Formula	Symmetry	Case	Functional	Remark	Orientationally averaged effective hole mass (harmonic average) [m_0]
Si2GeO6	C2, No. 5	biaxially strained by +1.5% in the (001) plane	PBEsol	doubtful	3.202
BN	F-43m	-	PBE+D3(BJ)	-	0.523
YGe2SbTe5	P3m1, No. 156	-	GLLB-SC	-	0.169
ordered Cs0.5Rb0.5H	P4/mmm, No. 123	-	PBE+SOC	-	0.747